Simulation summary

WC run on Ag₂AlLa (R-3m) finished: formation energy = -0.29 eV per atom
SevenNet-0 (machine-learned potential) run on Al₂HfPd (P4/mmm) finished: lowest optical phonon at the zone centre (negative if imaginary) = 78.98 cm⁻¹
LDA run on cubic aluminium phosphide, +3.6% uniaxial strain along [111], other dimensions held (remark: without LO-TO splitting) finished: highest zone-center phonon = 425 cm⁻¹; vs observed: unstrained AlP (F-43m): zone-centre TO phonon 54.6 meV (300 K)
HSE06 run on LaPd₂Y (Fm-3m), on the lattice of LaYAg2 finished: calculated band gap = 0.00 eV
PBEsol run on AsNaS₂ (C2/c) finished: transverse speed of sound in a polycrystal = 2.225 km/s, elastic Debye temperature = 263.5 K
SevenNet-0 (machine-learned potential) run on CsI₆KLaRb (R3) finished: formation energy = -1.69 eV per atom
vdW-DF-cx run on CaAg5 (F-43m) finished: lowest optical phonon at the zone centre (negative if imaginary) = 48.09 cm⁻¹
HSE06 run on Ga₃N₂Sb (Cm) finished: formation energy = -0.09 eV per atom